DFT results

crystal & space group & case & method & remark & result \\
\hline
lone W adatom on a single pseudomorphic W layer supported on Ru(0001) & - & - & transition-state theory on r2SCAN+rVV10 & not checked against measurements; the added element's arrangement is assumed & hopping rate per path in the easiest direction at 25 °C 1.6e+08 s⁻¹; hopping rate per path in the easiest direction at 100 °C 1.1e+09 s⁻¹; hopping rate per path in the easiest direction at 250 °C 1e+10 s⁻¹; hopping rate per path in the easiest direction at 400 °C 3.4e+10 s⁻¹ \\
Hf(NMe2)4 adsorbed on hydroxylated monoclinic HfO2(-111), with 2.3 terminal OH and 2.3 bridging OH per nm² & - & coverage 0.76 per nm², intact & ωB97M-V//r2SCAN+rVV10 & not checked against measurements; at best metastable, as a reacted form is lower in r2SCAN+rVV10 & ΔE$_{ads}$ (negative means binding) -3.34 eV \\
(111)-oriented CoSi$_2$ with a bare surface ending in the atomic planes Si, Co, Si & - & Cl atom (in Cl3Ta; bonded to Ta) of reacted TaCl5 (split into Cl3Ta (on Co and Si), Cl (on Si) and Cl (on Co and Si)), at a coverage of 0.91/nm² & r2SCAN on r2SCAN+rVV10 geometries & other products may be lower & ground-state q$_{Bader}$(Cl) -0.56 e; q$_{Bader}$(Cl) with the core hole (hole charge included) 0.03 e; ΔN$_{Bader}$ of the adsorbate (core-hole state minus ground state, overestimates charge transfer) 0.78 \\
In-Zn-O in the amorphous phase (In:Zn at. ratio 1:3) & - & Zn atom (bonded to 4 O; 3.08 Å from the defect) at an O vacancy holding one H (charge +1; as H on metal; the missing O was bonded to 1 In and 3 Zn; nearest metals Zn at 1.7 Å, In at 2.1 Å, Zn at 2.2 Å, Zn at 2.5 Å and Zn at 3.1 Å) & DFT (r2SCAN) & such values missed their lab check; a learned potential made the glass & C_Q (e²qQ/h) of ⁶⁷Zn 14.2 MHz; asymmetry parameter of the nuclear quadrupole interaction 0.78 \\
RuAl & Pm-3m & isolated [111] nanowire with a diameter of 0.44 nm, made, 6 atoms per unit cell, composition Al$_3$Ru$_3$ & RPBE on rescaled r2SCAN geometries & - & Fermi-level DOS per atom 0.660 states/(eV atom) \\
a-In–Ga–Zn–O with cation ratio In:Ga:Zn = 3:1:1 & - & Zn atom (bonded to 5 O at 1.91 to 2.37 Å), quenched structure 3, no defects & HSE06 on r2SCAN geometries & such values missed their lab check; a learned potential made the glass & C_Q (e²qQ/h) of ⁶⁷Zn 43.7 MHz \\
Mo_Ir substitutional defect in amorphous Ir$_{45}$Ta$_{55}$ & - & arithmetic mean over sites & PBEsol on r2SCAN geometries & not checked against measurements; a learned potential made the glass; only 2 sites gave a value & substitution energy with bulk Mo and bulk Ir as reference states 1.08 eV \\
In-Zn-O in the amorphous phase (In:Zn at. ratio 1:1) & - & O atom (bonded to 2 In and 2 Zn at 1.97 to 2.18 Å), quenched structure 1, no defects & DFT (r2SCAN) & such values missed their lab check; a learned potential made the glass & NQCC C_Q for ¹⁷O -1.38 MHz; asymmetry parameter of the nuclear quadrupole interaction 0.37 \\
Al + Bi system (two neutral atoms in free space) & - & collision: head-on, energy: CM frame, electronic state: lowest found & scalar-relativistic CCSD(T) & not checked against measurements & closest-approach distance at 300 eV 0.832 Å; closest-approach distance at 1000 eV 0.584 Å \\
Al$_3$Y & P6$_3$/mmc & vacancy-mediated Al self-diffusion jump, jump distance 2.78 Å, fractional displacement (0.14, -0.14, 0.5) & RPBE & not checked against measurements & energy barrier E$_b$ 0.77 eV \\
the gas-phase oxidative addition Ru(CO)4 + CH3CH2I → Ru(C2H5)I(CO)4 & - & - & transition-state theory with Eckart tunneling on ωB97M-V//ωB97X-D3(BJ) & this method missed its lab check on rates; may be far slower at low pressure; backside and radical paths weren't searched & log₁₀[k$_∞$(100 °C)/(cm³ molec⁻¹ s⁻¹)] -24.0; log₁₀[k$_∞$(200 °C)/(cm³ molec⁻¹ s⁻¹)] -22.2; log₁₀[k$_∞$(300 °C)/(cm³ molec⁻¹ s⁻¹)] -21.0; log₁₀[k$_∞$(400 °C)/(cm³ molec⁻¹ s⁻¹)] -20.1 \\
AlMe2Cl adsorbed on Ge(100)-(2×1), with one OH and one H on each dimer, and every OH on the same side of the row & - & coverage 0.78 per nm², intact & r2SCAN+rVV10 & - & Bader charge on the adsorbate (net, positive for electron loss) 0.03 e; adsorption-induced change in vacuum level, ΔE$_{vac}$ 0.47 eV \\